First-principles data

* O vacancy in the interfacial region of orthorhombic Hf<sub>0.5</sub>Zr<sub>0.5</sub>O<sub>2</sub>(100) on amorphous SiO<sub>2</sub>, d = 1.8 Å from interface 2 into the orthorhombic Hf<sub>0.5</sub>Zr<sub>0.5</sub>O<sub>2</sub> layer, nearest neighbours 1 Hf, 2 Zr: HSE06 (remark: one site in one model; this method missed its lab check) 91Zr isotropic hyperfine interaction at the main spin-bearing atom, charge state -1 24.2 MHz